Calculated properties

At the r2SCAN+rVV10 level, the reaction NH2* + OctPO3H2 → C8H18O3P* + NH3 (OctPO3H2 = octylphosphonic acid) on amorphous Si3N4 surface with 4.3 NH2 nm⁻² and 4.3 NH nm⁻² (2.33 nm² cell) (remark: not checked against measurements; its edge-sharing tetrahedra may be unusually reactive; one patch of a glass that a learned potential made; other bonds change too; the slab has a lower form) shows a ΔE, separated reactants → adsorbed products of -2.19 eV, a ΔE_rxn (separated reactants → separated products) of -1.31 eV and a desorption energy of the gaseous by-product of 0.89 eV.
According to B2GP-PLYP-D3(BJ)//ωB97X-D3(BJ), the gas-phase dissociative ionization e⁻ + AlH(vinyl) → Al(vinyl) + H⁺ + 2 e⁻ (remark: not checked against measurements) has an E_th (thermochemical, 0 K) of 15.51 eV.
According to transition-state theory on optB88-vdW//r2SCAN+rVV10, MoCl5 adsorbed on a full inhibitor layer of aniline (bound by aniline → C6H6N* + H*; 1.4 per nm²), less one molecule per cell, on dried amorphous SiO2 surface exposing strained Si sites (free OH density 1.4 nm⁻²) (1.45 nm² cell) (remark: not checked against measurements; one patch of a glass that a learned potential made; the slab has a lower form; with estimated vibrations) has an Arrhenius activation energy of molecular desorption at 400 °C of 0.86 eV, a lg(k_des/s⁻¹), molecular desorption, T = 250 °C of 9.0, a lg(k_des/s⁻¹), molecular desorption, T = 400 °C of 10.8 and a lg(k_des/s⁻¹), molecular desorption, T = 550 °C of 12.0.
According to DFT-HSE06, the Ni interstitial in ferroelectric orthorhombic ZrO2 (remark: a lower state may be missing; less sure for a partly filled d or f shell; the host's gap may be too narrow; this method missed its lab check) has a trap level E_t − E_v (+1/0) of 4.34 eV, a trap depth E_c − E_t (+1/0) of 1.19 eV, a trap level E_t − E_v (0/-2) of 4.72 eV and a trap depth E_c − E_t (0/-2) of 0.81 eV.
At the DFT-PBEsol level, the band of the wag of SiH2 bonded to Ge and Si (one mode per cell) at the reacting site before the step SiH2* → SiH* + H* (bridging neighbouring atoms of two dimers in one row (Si and Ge)) on (001)-oriented silicon (2×1 surface, bare apart from the active site) (2.4 nm² cell) (remark: not checked against measurements) shows an IR band intensity per simulation cell (electric field along the surface normal) of 0.2 km/mol.
At the PBEsol + Landauer transport level, Ti at the Σ9 (114)[1-10] symmetric tilt boundary in body-centred cubic Mo (substituting for Mo, 4.75 solute atoms per nm²) (remark: the same calculation in r2SCAN missed its lab check on pure metals' clean boundaries; may not be converged) shows an impurity-induced excess boundary resistance (resistance × area) of 0.041 fΩ m², a specific resistance (resistance × area) of 0.880 fΩ m², a mean electron reflection probability of 52.7 % and a Landauer–Büttiker conductance per unit area of 0.5993 ×10¹⁵ S/m².
According to DFT-PBEsol, the tetragonal P42/nmc phase of HfO2 with La (12.5% of cation sites) and Ge (6.25% of cation sites), charge-balanced by vacancies on 3.12% of the O sublattice (stress-free, one quasi-random Hf26La4Ge2O62 cell) (remark: not checked against measurements; the tetragonal cell is distorted, and is tetragonal only on average) has a smallest pseudocubic lattice constant of 5.126 Å, an intermediate edge length of the pseudocubic cell of 5.141 Å and a longest pseudocubic lattice parameter of 5.172 Å.
According to rev-vdW-DF2//r2SCAN+rVV10, methoxo(methyl)bis(methylcyclopentadienyl)hafnium adsorbed on a full inhibitor layer of acetylacetone (enol) (bound by Hacac → C5H7O2* + ½ H2; 2.5 per nm²), less one molecule per cell, on bare Ru(0001) surface (1.57 nm² cell) (remark: not checked against measurements) has a molecular adsorption energy (negative if bound) of -0.98 eV.
According to transition-state theory on rev-vdW-DF2//r2SCAN+rVV10, the reaction Mo(cht)(CO)3 → Mo(cht)(CO)2* + CO* (Mo(cht)(CO)3 = tricarbonyl(cycloheptatriene)molybdenum) on bare W(110) surface (1.13 nm² cell, gas at 10 Pa) (remark: this method missed its lab check on sticking probabilities; the adsorbed molecule has a nearly broken bond; with estimated vibrations) has a log10(k/s⁻¹) from the adsorbed state at 250 °C of 8.1.
According to DFT-r2SCAN, 1/2[11-1](112) slip in cubic AlNi in Pm-3m, cubic has a length of the slip vector, b of 2.480 Å.
According to ωB97M-V//ωB97X-D3(BJ), the gas-phase dissociative ionization e⁻ + MoEtCl3 → MoEtCl2 + Cl⁺ + 2 e⁻ (remark: not checked against measurements) has an E_th (thermochemical, 0 K) of 16.69 eV.
At the DFT-HSE06 level, ZrO2:(Lu,Nb) in the polar Pca2₁ phase, on 6.25% and 6.25% of cation sites respectively (stress-free, one quasi-random Zr28Lu2Nb2O64 cell) (remark: not checked against measurements) shows a Hill-averaged bulk modulus of 198 GPa and an arithmetic mean of the Voigt and Reuss shear moduli of 105 GPa.